DFT results

[HSE06 hybrid DFT] gallium nitride, interstitial nitrogen neighboring gallium-site boron, charge +1, spin 1, about Cs symmetry, nucleus: N with 1 N at 1.27 Å and 2 Ga at 1.96 Å, part of the defect, 1.27 Å from the atom with the most spin: a_iso(¹⁴N) = 11.6 MHz, ¹⁴N anisotropic hyperfine constant b (A∥ = a + 2b) = 12.6 MHz, ¹⁴N nuclear quadrupole coupling constant = 0.97 MHz, η_Q = 0.69, Voronoi atomic spin population ρ = 0.759 electrons, s contribution to the site's PAW-sphere spin magnetisation = 0.017 electrons
[r2SCAN on HSE06 geometries] beta-silicon nitride, silicon-site iron, charge +1, spin 5/2, about Cs symmetry, nucleus: N with 2 Si at 1.74 Å and 1 Fe at 1.85 Å, 1.85 Å from the atom with the most spin (remark: a state with opposed spins is lower; not HSE06's ground state; in a test radical the isotropic part was over 25% off the all-electron value): a_iso(¹⁴N) = 2.60 MHz, ¹⁴N anisotropic hyperfine constant b (A∥ = a + 2b) = -1.69 MHz
[PBEsol on HSE06 geometries] disilicon dinitride oxide [No. 36], oxygen vacancy defect neighboring a nitrogen-on-oxygen antisite, charge 0, spin 1/2, about Cs symmetry, nucleus: N with 2 Si at 1.69 Å, part of the defect and with the most spin: a_iso(¹⁴N) = 19.7 MHz, ¹⁴N anisotropic hyperfine constant b (A∥ = a + 2b) = 31.0 MHz, ¹⁴N nuclear quadrupole coupling constant = 4.16 MHz, Voronoi atomic spin population ρ = 0.677 electrons
[PBEsol on HSE06 geometries] aluminum nitride, nitrogen-site arsenic, charge +2, spin 1, about Cs symmetry, nucleus: N with 4 Al at 1.86 to 1.92 Å, 3.01 Å from the atom with the most spin, mean of 2 alike: a_iso(¹⁴N) = 4.39 MHz, ¹⁴N anisotropic hyperfine constant b (A∥ = a + 2b) = 2.83 MHz, ¹⁴N nuclear quadrupole coupling constant = -0.40 MHz, Voronoi atomic spin population ρ = 0.111 electrons